DFT results

Crystal & Space group & Functional & Remark & Alloy formation enthalpy from the P4mm parent compounds KNbO3 and KTaO3 [meV per atom] \\
\hline
K2TaNbO6 & I4mm, tetragonal & DFT (r2SCAN) & doubtful: the cell and its end members may not have kept one structure & 2.323 \\